Computed values

NbC (Fm-3m), (110) cleavage, for a stepped cleave in a cell measuring 4.48 by 6.34 Å; r²SCAN+rVV10 on r²SCAN geometries (remark: not checked against measurements; may depend on the slab's thickness; r2SCAN probably overstates the clean faces' magnetism); Griffith work of fracture after relaxation (both fracture surfaces together, lowest-energy structure identified by r2SCAN) 5.40 J m⁻²
reaction Ir(acac)3(g) + 69/4 O2(g) → Ir(s) + 15 CO2(g) + 21/2 H2O(g), acac: acetylacetonate; optB88-vdW//rev-vdW-DF2 (remark: this method missed its lab check, putting depositions too far uphill); electronic energy of reaction -70.88 eV; Gibbs free energy of reaction at 200 °C and 1 bar partial pressure of each gas -75.35 eV; Gibbs free energy of reaction at 300 °C and 1 bar partial pressure of each gas -76.32 eV; Gibbs free energy of reaction at 400 °C and 1 bar partial pressure of each gas -77.30 eV